Calculated properties

ωB97M-V//ωB97X-D3(BJ) predicts that gaseous Fe(acac)2 (name: bis(acetylacetonato)iron) has a multiplicity of the electronic ground state of 5.